Task: estimate the HSE06 hybrid DFT result for χ-WCo3 (-3% strain along [0001], no Poisson relaxation) (remark: doubtful).
Answer: total energy per atom referenced to zero strain 17.23 meV atom⁻¹ and applied uniaxial stress (σ > 0 for tension) -15.65 GPa

Q: What does DFT (PBEsol) give for TaZr2W2Mo (Amm2)?
A: The resistivity ρ at 300 K is 26.6 uOhm cm.